DFT results

Formula, Space group, Method, Remark, Result
Ca2Ag, #189, PET-OMat-S (machine-learned potential), -, arithmetic mean of the Voigt and Reuss shear moduli 12.31 GPa; isotropic Young's modulus in the Voigt–Reuss–Hill (VRH) scheme 32.23 GPa; stiffness matrix element C11 41.75 GPa; stiffness matrix element C12 19.91 GPa; stiffness matrix element C13 23.31 GPa; stiffness matrix element C33 36.59 GPa
YSc4AlN6, #12, PET-OMat-S+D3(BJ) (machine-learned potential), -, arithmetic mean of the Voigt and Reuss shear moduli 145.8 GPa; isotropic Young's modulus in the Voigt–Reuss–Hill (VRH) scheme 349.4 GPa; Poisson's ratio νH in the Hill approximation 0.198; polycrystalline longitudinal sound velocity 9.164 km s⁻¹; vt (polycrystal) 5.622 km s⁻¹; Debye temperature from elastic constants 821.1 K
Ga7BAs4Sb4, #38, MACE-MPA-0 (machine-learned potential), -, arithmetic mean of the Voigt and Reuss shear moduli 27.92 GPa; isotropic Young's modulus in the Voigt–Reuss–Hill (VRH) scheme 71.79 GPa; Poisson's ratio νH in the Hill approximation 0.286; Vickers hardness (empirical model) 4.216 GPa
Tl4CdHgSe4, P2/m, PBEsol, -, arithmetic mean of the Voigt and Reuss shear moduli 6.99 GPa; isotropic Young's modulus in the Voigt–Reuss–Hill (VRH) scheme 18.63 GPa; highest zone-center phonon frequency of the computed cell 255.6 cm-1; alloy formation enthalpy from the Pbam parent compounds Tl2HgSe2 and Tl2CdSe2 0.263 meV atom⁻¹; Poisson's ratio νH in the Hill approximation 0.333; polycrystalline longitudinal sound velocity 1.829 km s⁻¹
Ta3Se12I, #128, PBEsol, -, arithmetic mean of the Voigt and Reuss shear moduli 8.13 GPa; isotropic Young's modulus in the Voigt–Reuss–Hill (VRH) scheme 21.82 GPa; stiffness matrix element C11 32.55 GPa; stiffness matrix element C12 11.92 GPa; stiffness matrix element C13 7.57 GPa; stiffness matrix element C33 112.6 GPa
ScZn2, #191, PET-OMAD-S (machine-learned potential), -, arithmetic mean of the Voigt and Reuss shear moduli 52.57 GPa; isotropic Young's modulus in the Voigt–Reuss–Hill (VRH) scheme 129.8 GPa; stiffness matrix element C11 181.6 GPa; stiffness matrix element C12 50.48 GPa; stiffness matrix element C13 43.34 GPa; stiffness matrix element C33 114.6 GPa
Ta6Ag3Au, #38, SevenNet-l3i5 (machine-learned potential), -, arithmetic mean of the Voigt and Reuss shear moduli 38.31 GPa; isotropic Young's modulus in the Voigt–Reuss–Hill (VRH) scheme 105.5 GPa; highest zone-center phonon frequency of the computed cell 167.2 cm-1; alloy formation enthalpy from the I4/mmm parent compounds Ta3Ag2 and Ta3Au2 -8.302 meV atom⁻¹; Poisson's ratio νH in the Hill approximation 0.377; polycrystalline longitudinal sound velocity 3.647 km s⁻¹
ZrRuPdGa, #119, PET-OMat-S (machine-learned potential), -, arithmetic mean of the Voigt and Reuss shear moduli 55.52 GPa; isotropic Young's modulus in the Voigt–Reuss–Hill (VRH) scheme 150.0 GPa; stiffness matrix element C11 207.4 GPa; stiffness matrix element C12 143.8 GPa; stiffness matrix element C13 147.9 GPa; stiffness matrix element C33 212.7 GPa
Ti6In2N, #164, PET-OMat-S (machine-learned potential), doubtful: the cell is unstable against strain in DFT, arithmetic mean of the Voigt and Reuss shear moduli 57.83 GPa; isotropic Young's modulus in the Voigt–Reuss–Hill (VRH) scheme 148.6 GPa; stiffness matrix element C11 188.4 GPa; stiffness matrix element C12 75.83 GPa; stiffness matrix element C13 71.12 GPa; stiffness matrix element C33 228.2 GPa
YInN2, Pmmm, SevenNet-l3i5 (machine-learned potential), -, arithmetic mean of the Voigt and Reuss shear moduli 80.21 GPa; isotropic Young's modulus in the Voigt–Reuss–Hill (VRH) scheme 205.9 GPa; highest zone-center phonon frequency of the computed cell 516.2 cm-1; Poisson's ratio νH in the Hill approximation 0.283; polycrystalline longitudinal sound velocity 6.213 km s⁻¹; vt (polycrystal) 3.417 km s⁻¹
Ba2CaRuO6, #225, SevenNet-0 (machine-learned potential), not the ground state, arithmetic mean of the Voigt and Reuss shear moduli 48.83 GPa; isotropic Young's modulus in the Voigt–Reuss–Hill (VRH) scheme 126.2 GPa; stiffness matrix element C11 183.4 GPa; stiffness matrix element C12 60.02 GPa; stiffness matrix element C44 41.74 GPa; Poisson's ratio νH in the Hill approximation 0.292
Au8Ag2InGa, #12, PET-MAD-S 1.6 (machine-learned potential), -, arithmetic mean of the Voigt and Reuss shear moduli 13.48 GPa; isotropic Young's modulus in the Voigt–Reuss–Hill (VRH) scheme 38.74 GPa; highest zone-center phonon frequency of the computed cell 152.4 cm-1; alloy formation enthalpy from the Cmmm parent compounds Au4AgGa and Au4AgIn 0.122 meV atom⁻¹; Poisson's ratio νH in the Hill approximation 0.437; polycrystalline longitudinal sound velocity 2.803 km s⁻¹
Zn2SnGeAs4, #82, PBEsol, -, arithmetic mean of the Voigt and Reuss shear moduli 35.12 GPa; isotropic Young's modulus in the Voigt–Reuss–Hill (VRH) scheme 89.06 GPa; highest zone-center phonon frequency of the computed cell 255.0 cm-1; alloy formation enthalpy from the I-42d parent compounds ZnSnAs2 and ZnGeAs2 5.317 meV atom⁻¹; Poisson's ratio νH in the Hill approximation 0.268; polycrystalline longitudinal sound velocity 4.516 km s⁻¹
Y5ScIn2N2, #139, PET-MAD-S 1.6 (machine-learned potential), -, arithmetic mean of the Voigt and Reuss shear moduli 59.81 GPa; isotropic Young's modulus in the Voigt–Reuss–Hill (VRH) scheme 145.0 GPa; highest zone-center phonon frequency of the computed cell 422.5 cm-1; alloy formation enthalpy from the Pm-3m parent compounds Sc3InN and Y3InN 10.97 meV atom⁻¹; Poisson's ratio νH in the Hill approximation 0.212; polycrystalline longitudinal sound velocity 5.356 km s⁻¹
TiCu2, #191, EAM (force field), -, arithmetic mean of the Voigt and Reuss shear moduli 43.31 GPa; isotropic Young's modulus in the Voigt–Reuss–Hill (VRH) scheme 114.0 GPa; stiffness matrix element C11 190.6 GPa; stiffness matrix element C12 78.90 GPa; stiffness matrix element C13 48.03 GPa; stiffness matrix element C33 200.4 GPa
CsLiCdO2, #12, PBEsol, -, arithmetic mean of the Voigt and Reuss shear moduli 13.99 GPa; isotropic Young's modulus in the Voigt–Reuss–Hill (VRH) scheme 38.27 GPa; Poisson's ratio νH in the Hill approximation 0.368; polycrystalline longitudinal sound velocity 3.475 km s⁻¹; vt (polycrystal) 1.589 km s⁻¹; Debye temperature from elastic constants 207.2 K
Zn2AlIn3Si2N8, #5, SevenNet-0+D3(BJ) (machine-learned potential), -, arithmetic mean of the Voigt and Reuss shear moduli 73.71 GPa; isotropic Young's modulus in the Voigt–Reuss–Hill (VRH) scheme 193.3 GPa; highest zone-center phonon frequency of the computed cell 795.6 cm-1; alloy formation enthalpy from the I-42m parent compounds ZnAl2SiN4 and ZnIn2SiN4 16.85 meV atom⁻¹; Poisson's ratio νH in the Hill approximation 0.311; polycrystalline longitudinal sound velocity 6.896 km s⁻¹
Ti3Ir2NiSi3, #189, MACE-MPA-0 (machine-learned potential), -, arithmetic mean of the Voigt and Reuss shear moduli 72.80 GPa; isotropic Young's modulus in the Voigt–Reuss–Hill (VRH) scheme 191.7 GPa; stiffness matrix element C11 337.4 GPa; stiffness matrix element C12 172.3 GPa; stiffness matrix element C13 133.3 GPa; stiffness matrix element C33 164.7 GPa
Ti8Pb3SiN4, #166, MACE-MPA-0 (machine-learned potential), -, arithmetic mean of the Voigt and Reuss shear moduli 66.48 GPa; isotropic Young's modulus in the Voigt–Reuss–Hill (VRH) scheme 171.6 GPa; stiffness matrix element C11 249.8 GPa; stiffness matrix element C12 86.67 GPa; stiffness matrix element C13 81.13 GPa; stiffness matrix element C33 234.6 GPa
MgCd3Te2Se2, #35, MACE-MPA-0+D3(BJ) (machine-learned potential), -, arithmetic mean of the Voigt and Reuss shear moduli 12.24 GPa; isotropic Young's modulus in the Voigt–Reuss–Hill (VRH) scheme 33.47 GPa; highest zone-center phonon frequency of the computed cell 267.8 cm-1; alloy formation enthalpy from the P-43m parent compounds MgCd3Te4 and MgCd3Se4 12.89 meV atom⁻¹; Poisson's ratio νH in the Hill approximation 0.367; polycrystalline longitudinal sound velocity 3.367 km s⁻¹
CoNiCu3, #160, EAM (force field), -, arithmetic mean of the Voigt and Reuss shear moduli 63.26 GPa; isotropic Young's modulus in the Voigt–Reuss–Hill (VRH) scheme 164.1 GPa; stiffness matrix element C11 246.5 GPa; stiffness matrix element C12 93.74 GPa; stiffness matrix element C13 69.11 GPa; stiffness matrix element C33 254.4 GPa
BaAu3In3, Pmmn, SevenNet-l3i5 (machine-learned potential), -, arithmetic mean of the Voigt and Reuss shear moduli 11.22 GPa; isotropic Young's modulus in the Voigt–Reuss–Hill (VRH) scheme 31.46 GPa; Poisson's ratio νH in the Hill approximation 0.402; polycrystalline longitudinal sound velocity 2.603 km s⁻¹; vt (polycrystal) 1.054 km s⁻¹; Debye temperature from elastic constants 121.2 K
Mg6STe3Se2, #12, PET-OMat-S (machine-learned potential), -, arithmetic mean of the Voigt and Reuss shear moduli 33.77 GPa; isotropic Young's modulus in the Voigt–Reuss–Hill (VRH) scheme 83.30 GPa; highest zone-center phonon frequency of the computed cell 304.7 cm-1; alloy formation enthalpy from the C2/m parent compounds Mg6SSe5 and Mg6STe5 17.68 meV atom⁻¹; Poisson's ratio νH in the Hill approximation 0.233; polycrystalline longitudinal sound velocity 4.772 km s⁻¹
Ti6Mo3WRh2, #107, PET-OMat-S (machine-learned potential), -, arithmetic mean of the Voigt and Reuss shear moduli 39.85 GPa; isotropic Young's modulus in the Voigt–Reuss–Hill (VRH) scheme 111.2 GPa; highest zone-center phonon frequency of the computed cell 282.4 cm-1; alloy formation enthalpy from the P4/mmm parent compounds Ti3Mo2Rh and Ti3W2Rh -0.287 meV atom⁻¹; Poisson's ratio νH in the Hill approximation 0.395; polycrystalline longitudinal sound velocity 5.169 km s⁻¹
BaSnNb2O8, #12, PBEsol, -, arithmetic mean of the Voigt and Reuss shear moduli 23.60 GPa; isotropic Young's modulus in the Voigt–Reuss–Hill (VRH) scheme 59.42 GPa; Poisson's ratio νH in the Hill approximation 0.259; polycrystalline longitudinal sound velocity 3.980 km s⁻¹; vt (polycrystal) 2.270 km s⁻¹
TaV3Cr2Co2, #107, PET-OMat-S (machine-learned potential), -, arithmetic mean of the Voigt and Reuss shear moduli 65.47 GPa; isotropic Young's modulus in the Voigt–Reuss–Hill (VRH) scheme 177.2 GPa; highest zone-center phonon frequency of the computed cell 317.3 cm-1; alloy formation enthalpy from the P4/mmm parent compounds Ta2CrCo and V2CrCo 22.28 meV atom⁻¹; Poisson's ratio νH in the Hill approximation 0.353; polycrystalline longitudinal sound velocity 5.655 km s⁻¹
KRb2Tl3I6, #12, r2SCAN, -, arithmetic mean of the Voigt and Reuss shear moduli 5.99 GPa; isotropic Young's modulus in the Voigt–Reuss–Hill (VRH) scheme 15.66 GPa; alloy formation enthalpy from the R-3m parent compounds RbTlI2 and KTlI2 0.954 meV atom⁻¹; Poisson's ratio νH in the Hill approximation 0.308; polycrystalline longitudinal sound velocity 2.137 km s⁻¹; vt (polycrystal) 1.125 km s⁻¹
Hg3STe2, #5, PBEsol, -, arithmetic mean of the Voigt and Reuss shear moduli 12.70 GPa; isotropic Young's modulus in the Voigt–Reuss–Hill (VRH) scheme 32.10 GPa; Poisson's ratio νH in the Hill approximation 0.263
PdNi2Si4, #166, SevenNet-l3i5 (machine-learned potential), -, arithmetic mean of the Voigt and Reuss shear moduli 26.65 GPa; isotropic Young's modulus in the Voigt–Reuss–Hill (VRH) scheme 75.58 GPa; stiffness matrix element C11 175.8 GPa; stiffness matrix element C12 147.9 GPa; stiffness matrix element C13 123.3 GPa; stiffness matrix element C33 246.6 GPa
CaSb2F12, #2, PET-MAD-S 1.6+D3(BJ) (machine-learned potential), -, arithmetic mean of the Voigt and Reuss shear moduli 10.14 GPa; isotropic Young's modulus in the Voigt–Reuss–Hill (VRH) scheme 25.79 GPa; Poisson's ratio νH in the Hill approximation 0.272
ThZrTiO6, Cm, PBEsol, -, arithmetic mean of the Voigt and Reuss shear moduli 59.33 GPa; isotropic Young's modulus in the Voigt–Reuss–Hill (VRH) scheme 157.1 GPa; highest zone-center phonon frequency of the computed cell 733.6 cm-1; alloy formation enthalpy from the C2/m parent compounds ThTi2O6 and ThZr2O6 11.91 meV atom⁻¹; Poisson's ratio νH in the Hill approximation 0.324; polycrystalline longitudinal sound velocity 5.998 km s⁻¹
LaRhSi2, #11, PET-OMat-S (machine-learned potential), -, arithmetic mean of the Voigt and Reuss shear moduli 47.58 GPa; isotropic Young's modulus in the Voigt–Reuss–Hill (VRH) scheme 124.5 GPa; Poisson's ratio νH in the Hill approximation 0.308; polycrystalline longitudinal sound velocity 5.173 km s⁻¹; vt (polycrystal) 2.724 km s⁻¹; Debye temperature from elastic constants 338.1 K